bare ruthenium(0001), bis(ethylcyclopentadienyl)ruthenium adsorbed on a full inhibitor layer of chlorotrimethylsilane (bound by SiMe3Cl → SiC3H8Cl* + ½ H2; 1.9 per nm²), 1.57 nm² supercell
functional: transition-state theory on r2SCAN+rVV10
remark: not checked against measurements; with estimated vibrations
Arrhenius parameter Ea of molecular desorption at 250 °C: 1.33 eV
log₁₀ of the Arrhenius prefactor for desorption of the intact molecule, in s⁻¹, at 250 °C: 18.5
decadic logarithm of the molecular desorption rate constant in s⁻¹ at 150 °C: 2.6
decadic logarithm of the molecular desorption rate constant in s⁻¹ at 250 °C: 5.7
decadic logarithm of the molecular desorption rate constant in s⁻¹ at 350 °C: 7.7

bare W(110), MoOCl4 adsorbed on a full inhibitor layer of ethanol (bound by EtOH → C2H5O* + ½ H2; 6.7 per nm²), less one molecule per cell,, 1.48 nm² cell
functional: transition-state theory on r2SCAN+rVV10
remark: not checked against measurements; the inhibitors move aside, over an unknown barrier; the reference layer relaxed to a lower form; with estimated vibrations
Arrhenius parameter Ea of molecular desorption at 400 °C: 4.62 eV
log₁₀ of the Arrhenius prefactor for desorption of the intact molecule, in s⁻¹, at 400 °C: 18.0
decadic logarithm of the molecular desorption rate constant in s⁻¹ at 250 °C: -26.6
decadic logarithm of the molecular desorption rate constant in s⁻¹ at 400 °C: -16.6
decadic logarithm of the molecular desorption rate constant in s⁻¹ at 550 °C: -10.3

methylated a-SiO2 slab modeling SiOCH, bearing 2.8 Si-CH3 groups and 1.4 OH groups per nm², 1,3-diisopropylimidazol-2-ylidene adsorbed, 1.45 nm² supercell
functional: transition-state theory on optB88-vdW//r2SCAN+rVV10
remark: not checked against measurements; one patch of a glass that a learned potential made; the slab may have a lower form
Arrhenius parameter Ea of molecular desorption at 250 °C: 0.99 eV
decadic logarithm of the molecular desorption rate constant in s⁻¹ at 150 °C: 6.8
decadic logarithm of the molecular desorption rate constant in s⁻¹ at 250 °C: 9.0
decadic logarithm of the molecular desorption rate constant in s⁻¹ at 350 °C: 10.6
decadic logarithm of the molecular desorption rate constant in s⁻¹ at 450 °C: 11.6

amorphous Si3N4 with surface densities of 4.3 NH2 and 4.3 NH per nm², tetraisopropoxohafnium adsorbed on a full inhibitor layer of acetylacetone (enol) (bound by Hacac + NH2* → C5H7O2* + NH3; 3.4 per nm²), less one molecule per cell,, 1.16 nm² supercell
functional: transition-state theory on rev-vdW-DF2//r2SCAN+rVV10
remark: not checked against measurements; crowded by its periodic images; one patch of a glass that a learned potential made; the slab has a lower form; with estimated vibrations
Arrhenius parameter Ea of molecular desorption at 250 °C: 1.13 eV
decadic logarithm of the molecular desorption rate constant in s⁻¹ at 150 °C: 9.7
decadic logarithm of the molecular desorption rate constant in s⁻¹ at 250 °C: 12.3

a-Al2O3 with a surface OH coverage of 7.2 per nm², ethanol adsorbed, 1.11 nm² supercell
functional: transition-state theory on optB88-vdW//r2SCAN+rVV10
remark: not checked against measurements; one patch of a glass that a learned potential made; the slab has a lower form
Arrhenius parameter Ea of molecular desorption at 250 °C: 1.05 eV
decadic logarithm of the molecular desorption rate constant in s⁻¹ at 150 °C: 4.7
decadic logarithm of the molecular desorption rate constant in s⁻¹ at 250 °C: 7.2
decadic logarithm of the molecular desorption rate constant in s⁻¹ at 350 °C: 8.8
decadic logarithm of the molecular desorption rate constant in s⁻¹ at 450 °C: 9.9

bare molybdenum(110), MoO2Cl2 adsorbed on a full inhibitor layer of butylphosphonic acid (bound by BuPO3H2 → PC4H10O3* + ½ H2; 5.9 per nm²), less one molecule per cell,, 1.54 nm² supercell
functional: transition-state theory on optB88-vdW//r2SCAN+rVV10
remark: not checked against measurements; the adsorbed precursor has a lower state, perhaps behind a barrier; the adsorbed precursor is ionized, so this holds only at about one per cell; the reference layer relaxed to a lower form; with estimated vibrations
Arrhenius parameter Ea of molecular desorption at 400 °C: 1.04 eV
decadic logarithm of the molecular desorption rate constant in s⁻¹ at 250 °C: 6.4
decadic logarithm of the molecular desorption rate constant in s⁻¹ at 400 °C: 8.6
decadic logarithm of the molecular desorption rate constant in s⁻¹ at 550 °C: 10.0

TiN(111) with θ(O) = 1 at the next N sites and θ(H) = 1/3 on top of the O, MoCl5 adsorbed on a full inhibitor layer of trimethoxy(propyl)silane (bound by Si(nPr)(OMe)3 + H* → SiC5H13O2* + CH4O; 1.8 per nm²), 1.62 nm² supercell
functional: transition-state theory on rev-vdW-DF2//r2SCAN+rVV10
remark: not checked against measurements; each molecule is taken to wait as the bound ion; the adsorbed precursor is ionized, so this holds only at about one per cell; with estimated vibrations
Arrhenius parameter Ea of molecular desorption at 400 °C: 1.35 eV
decadic logarithm of the molecular desorption rate constant in s⁻¹ at 250 °C: 3.8
decadic logarithm of the molecular desorption rate constant in s⁻¹ at 400 °C: 6.7
decadic logarithm of the molecular desorption rate constant in s⁻¹ at 550 °C: 8.5

a-HfO2 with a surface OH coverage of 6.7 per nm², tetrakis(tert-butoxo)hafnium adsorbed on a full inhibitor layer of (dimethylamino)trimethylsilane (bound by SiMe3(NMe2) + H* → SiC3H9* + C2H7N; 2.5 per nm²), less one molecule per cell,, 1.19 nm² supercell
functional: transition-state theory on optB88-vdW//r2SCAN+rVV10
remark: not checked against measurements; crowded by its periodic images; one patch of a glass that a learned potential made; with estimated vibrations
Arrhenius parameter Ea of molecular desorption at 250 °C: 1.58 eV
decadic logarithm of the molecular desorption rate constant in s⁻¹ at 150 °C: 2.0
decadic logarithm of the molecular desorption rate constant in s⁻¹ at 250 °C: 5.6
decadic logarithm of the molecular desorption rate constant in s⁻¹ at 350 °C: 8.1